DFT results

| Crystal | Space group | Case | Method | Remark | Result |
|---|---|---|---|---|---|
| ordered Zr0.5Ti0.5N | C2/m | (100) surface plane, 20.0 Å thin film | PBE | - | density of electronic states g(E) within roughly 0.2 eV on either side of the Fermi level 0.399 states/eV per atom |
| ordered Al0.5Ga0.5P | Pmmn | (001) surface plane, 21.6 Å thin film | PBEsol | - | average nearest-neighbour interatomic distance 2.491 Å; vertical distance between the film's topmost and bottommost nuclei 19.86 Å; minimum interatomic distance 2.453 Å |
| SnGe | F-43m | (110) surface, 4.4 Å film, hydrogen-capped | PBE | - | nucleus-to-nucleus film thickness excluding hydrogen atoms 2.130 Å; smallest separation between two non-hydrogen atoms 2.640 Å |
| Al2InGa3P6 | Cm | - | GFN1-xTB (tight binding) | - | Voigt–Reuss–Hill shear modulus 36.62 GPa; Young's modulus E in the Hill approximation 93.74 GPa; maximum zone-centre vibrational frequency of the computational cell 396.9 cm⁻¹ |
| ZrTiSi2 | Pmn21 | (100) surface, 5.6 Å film | PBE | doubtful: it includes the strain energy of another functional's geometry | surface formation energy 1.82 J/m^2 |
| Ti3IrSi4 | Pm | Ga-on-Si substitution (site 1 of 4), with 12.5% gallium | TPSS | doubtful: the average over energy may be far from the value at the Fermi level itself, and can even change the other way | density of electronic states g(E) within roughly 0.4 eV on either side of the Fermi level 0.525 states/eV per atom |
| AlBN2 | R3m | - | LDA | - | calculated largest energy gap near the Fermi level 3.138 eV; calculated electronic gap between occupied and empty levels 3.138 eV |
| WB4 | Immm | +1.5% biaxial strain in the (001) plane | PBEsol | - | density of electronic states g(E) within roughly 0.4 eV on either side of the Fermi level 0.109 states/eV per atom |
| NbGa3 | I4/mmm | Mo-on-Nb substitution, with 6.25% molybdenum | PBEsol | - | density of electronic states g(E) within roughly 0.4 eV on either side of the Fermi level 0.206 states/eV per atom |
| TiVC2 | R-3m | neutral vacant vanadium site, pure-element reservoirs, 28-atom supercell | r2SCAN | - | formation energy E_f 6.43 eV |
| wurtzite SnC | - | (11-20) surface plane, H-capped slab of thickness 5.3 Å | HSE06@PBE | - | calculated min. direct gap 4.077 eV |
| α-NiS | P63/mmc | (10-10) surface plane, 9.0 Å thin film | LDA | - | workfunction 5.40 eV |